Simulation summary

| compound | case | functional | remark | incorporation energy, with negative values meaning that incorporation is favored [eV] |
|---|---|---|---|---|
| clean Si(001)-2×1 whose outermost atomic layer is As | reaction S (adatom) + As (top layer) → S (top layer) + As (adatom) (incorporation of an adatom), periodic surface cell, 2.36 nm² | rev-vdW-DF2//r2SCAN+rVV10 | not checked against measurements; includes a rearrangement of the surface | 0.50 |